DFT results

ZnTe / GGA-PBEsol / bulk modulus B0 52 GPa; vs experiment: bulk modulus 51 GPa (cubic ZnS type, mean cation polyhedral modulus, equals crystal's by symmetry)